Computed values

## B-substituted wurtzite GaN (4.17% cation-site substitution), film orientation (0001), -1% biaxial strain, Ga<sub>46</sub>B<sub>2</sub>N<sub>48</sub> simulation cell, one quasi-random structure
DFT (PBEsol) results
remark: not checked against measurements
a-axis lattice parameter: 3.124 Å
unit-cell edge c: 5.169 Å